Calculated properties

Compound, System, Functional, Remark, Momentum-transfer cross section (at 100 eV) [Å²], Momentum-transfer cross section (at 300 eV) [Å²], Momentum-transfer cross section (at 1000 eV) [Å²], Momentum-transfer cross section (at 3000 eV) [Å²]
isolated neutral Cl–Ca diatomic system, "lowest electronic state found, classical scattering, repulsive part of the potential, vs. center-of-mass energy", scalar-relativistic LDA, not checked against measurements, 3.43, 1.98, 0.894, 0.389
an isolated pair of neutral Mn and Kr atoms, "lowest electronic state found, classical scattering by the repulsive part of the potential, by centre-of-mass energy", scalar-relativistic CCSD(T), "not checked against measurements; less sure, as one determinant describes the pair poorly", 3.99, 2.42, 1.29, 0.638